Computed values

monoclinic ZrO2, vacant zirconium site next to hydrogen in an interstitial position | HSE (remark: the host may rearrange around v_Zr–H_i(+1); the host may rearrange around v_Zr(0); v_Zr can rearrange into a lower defect) | E_bind for Fermi level at the host's own trapped hole's level (positive means attraction): 1.07 eV
rhombohedral Ni3C, (0001) surface, top layer C, then 3 Ni | r²SCAN | work function φ: 5.86 eV
columbite MgNb2O6, neutral vacant magnesium site, Mg-rich conditions | r²SCAN | total magnetic moment change ΔM: 0.0 Bohr magnetons
ZrP2S6 (P4_2/m), nitrogen atom occupying a sulfur lattice site, Wyckoff position 8k (0.21, 0.31, 0.18) | r2SCAN with HSE06 band edges (remark: further charges may be stable) | transition level ε(-1/+1) measured from the VBM: 0.71 eV | transition level ε(-1/+1) measured down from the CBM: 1.80 eV